DFT results

the (100) La4CaN4 surface [I4/m] (film thickness 8.2 Å) was studied in DFT-HSE06, where its calculated energy gap equals 0.00 eV. Sn4OF6 [P212121] was studied in BLYP (remark: doubtful: it includes the strain energy of another functional's geometry), where its formation energy equals -2.13 eV/atom. Mo substituting for Zn in zinc-blende ZnS [F-43m] (1 in 16) was studied in sX-LDA, where its calculated width of the largest electronic gap close to EF equals 2.053 eV and its calculated energy gap between occupied and unoccupied states equals 1.067 eV. When undoped ZnS (zincblende, F-43m) is measured, the band gap is 3.66 eV (300 K, direct). Within PET-OMAD-S (machine-learned potential), SnIn8 [I4/mmm] (remark: doubtful: it relaxed to a cell whose proportions differ from the given one's by over 8%; without LO-TO splitting) is found to have a highest-frequency Γ mode without LO–TO splitting of 98 1/cm. Ga(Zn) (site 1 of 2) in Zn2Sr2As3 [C2/m] (on 1 of 12 sublattice sites) was studied in DFT-r2SCAN, where its substitution energy E_sub equals 0.64 eV. Within BEEF-vdW, TiCuCsSe3 [P21/m] is found to have a photon energy at which the absorption coefficient reaches 10 μm⁻¹ of 1.134 eV, a spectral reflectance at 589 nm of 31.96 %, an index of refraction at 589 nm of 2.580, an extinction coefficient k at 589 nm of 1.534, an index of refraction at 193 nm of 1.578 and an extinction coefficient k at 193 nm of 1.372. Within DFT (LDA), neutral v(F) in RhF3 [Fd-3m] (F-rich limit, 32-atom supercell) (remark: doubtful: it includes the strain energy of another functional's geometry) is found to have a formation energy E_f of 4.35 eV. Within DFT (LDA), Ba3In2As4 [C2/m] is found to have a density of electronic states g(E) within roughly 0.4 eV on either side of the Fermi level of 0.110 states/eV per atom.